First-principles data

Compound	Space group	System	Theory	Remark	Result
Sc2TiN	Immm	on the lattice of Sc2ZrN	r2SCAN	-	⟨dNN⟩ 2.219 angstrom; average of the 2 shortest interatomic distances from the Ti site 2.238 angstrom
CF5NS2	P-1	-	r²SCAN+D3(BJ)	without LO-TO splitting	ω_max(Γ) 1975 cm-1
Ba4SrTe5	R-3m	-	HSE06	-	theoretical bandgap 2.31 eV
AlB2P2As	Imm2	at 7.5 GPa	N12	-	mean atomic volume 13.8 A^3/atom
Ni6SiAs	P4/mmm	-	optB86b-vdW	-	mean atomic volume 11.0 A^3/atom
Ti2NbAl9	Fmmm	-	HSEsol	-	DOS near EF (about ±0.4 eV) 0.265 states/eV per atom; VRH shear modulus G 108.4 GPa; Hill-averaged Young's modulus 253.1 GPa; highest zone-center phonon frequency of the computed cell 390.9 cm-1; energy relative to the composition-weighted average of TiAl3 and NbAl3 in their I4/mmm forms 0.874 meV/atom; Poisson's ratio νH in the Hill approximation 0.167
Sr3Sc2O6	I4/mmm	-	LDA	-	hole effective mass (harmonic mean over directions) 1.262 m₀
Co6Zn3Sn2Pb	Immm	-	MACE-MPA-0 (machine-learned potential)	-	mean atomic volume 13.7 A^3/atom